{"formula": "HfN", "sg": "Fm-3m", "case": "free-standing 0.43 nm diameter [111] nanowire, 10 atoms per repeat, as Hf5N5", "xc": "PBEsol on rescaled r2SCAN geometries", "maximum magnetic moment per atomic site [μ_B]": 0.19, "minimum atomic magnetic moment m_min (negative when opposite to the largest moment) [μ_B]": -0.02, "net total of the atom-resolved magnetic moments (10-atom cell) [μ_B]": 0.60}
{"formula": "a-HfO₂/1L-MoS₂ heterostructure", "case": "added F atom (bonded to 2 Hf at 2.07 to 2.18 Å with an angle of 100°; 1.0 Å into the amorphous HfO2 from the interface) at an O vacancy with added F (charge +1; 1.0 Å into the amorphous HfO2 from the interface) in a stack", "xc": "HSE06 ΔSCF on HSE06+D3(BJ) geometries", "remark": "atoms' shifts narrowly missed their lab check; one small model of the interface", "F 1s binding energy referenced to the valence band maximum of monolayer MoS₂, single-line calibrated [eV]": 683.69}
{"formula": "amorphous In-Ga-Zn-O (In:Ga:Zn = 5:1:3)", "case": "interstitial H (charge +1)", "xc": "DFT (r2SCAN)", "remark": "not checked against measurements; a learned potential made the glass; without the cell's charged background, about 0.2 eV higher per unit of positive charge; with the core hole its sign may differ; some sites aren't minima in HSE06; some sites include a lasting rearrangement of the glass", "initial-state O 1s core-electron binding energy shift (ΔCEBE) from the same atoms in the defect-free host, averaged over non-hydroxyl O within 4 Å of the defect, mean of 25 sites sampled [eV]": 0.07, "initial-state O 1s binding energy shift (averaged over non-hydroxyl O within 4 Å of the defect, relative to the same atoms in the defect-free structure, minimum of 25 sites) [eV]": -0.13, "initial-state O 1s core-level shift (CLS) in binding energy, averaged over non-OH O within a 4 Å radius of the defect versus the same atoms in the pristine host, highest among 25 defect sites [eV]": 0.16}
{"formula": "YAG garnet", "case": "Al-site Ca, at the 16a Wyckoff position, CN = 6 (O), d_avg = 1.92 Å, growth conditions most favourable for incorporation, Δμ(Ca) = -5.31 eV, Δμ(Al) = -6.85 eV, zero = pure element", "xc": "r2SCAN with HSE06 band edges", "remark": "not converged with the cell's size; not checked against measurements", "formation energy (charge +1, Fermi level at VBM) [eV]": 2.29, "formation energy (charge -1, Fermi level at VBM) [eV]": 3.87, "formation energy (E_F = E_g/2) [eV]": 0.74}